Calculated properties

| compound | symmetry | functional | remark | open Fermi surface sheets as a percentage of total Fermi surface area [%] | fraction of the total Fermi surface area in closed hole pockets [%] | closed electron pocket share of the Fermi surface area [%] |
|---|---|---|---|---|---|---|
| Lu2Ni2Al | Immm | r²SCAN | not checked against measurements | 56 | 36 | 8 |